According to DFT-r2SCAN, Ba2CuZn2P3 (space group P63/mmc) has a vibrational free energy F_vib at T = 50 K of 29 meV atom⁻¹, a vibrational free energy F_vib at T = 100 K of 25 meV atom⁻¹, a vibrational free energy F_vib at T = 200 K of 4 meV atom⁻¹, a vibrational free energy F_vib at T = 298 K of -27 meV atom⁻¹, a vibrational free energy F_vib at T = 600 K of -166 meV atom⁻¹ and a vibrational free energy F_vib at T = 1000 K of -410 meV atom⁻¹.

According to DFT-r2SCAN, monoclinic Sr₄GeN₄ (space group C2/c) has a vibrational free energy F_vib at T = 50 K of 49 meV atom⁻¹, a vibrational free energy F_vib at T = 100 K of 46 meV atom⁻¹, a vibrational free energy F_vib at T = 200 K of 32 meV atom⁻¹, a vibrational free energy F_vib at T = 298 K of 9 meV atom⁻¹, a vibrational free energy F_vib at T = 600 K of -101 meV atom⁻¹ and a vibrational free energy F_vib at T = 1000 K of -304 meV atom⁻¹.

At the r2SCAN+rVV10 level, tetragonal ordered Cd₀.₅Zn₀.₅Se (space group P-4m2) shows a vibrational free energy F_vib at T = 50 K of 25 meV atom⁻¹, a vibrational free energy F_vib at T = 100 K of 19 meV atom⁻¹, a vibrational free energy F_vib at T = 200 K of -6 meV atom⁻¹, a vibrational free energy F_vib at T = 298 K of -42 meV atom⁻¹, a vibrational free energy F_vib at T = 600 K of -195 meV atom⁻¹ and a vibrational free energy F_vib at T = 1000 K of -458 meV atom⁻¹.

According to DFT-r2SCAN, rhombohedral Rb₂Zr(IO₃)₆ (space group R-3) has a vibrational free energy F_vib at T = 50 K of 60 meV atom⁻¹, a vibrational free energy F_vib at T = 100 K of 57 meV atom⁻¹, a vibrational free energy F_vib at T = 200 K of 42 meV atom⁻¹, a vibrational free energy F_vib at T = 298 K of 19 meV atom⁻¹, a vibrational free energy F_vib at T = 600 K of -88 meV atom⁻¹ and a vibrational free energy F_vib at T = 1000 K of -285 meV atom⁻¹.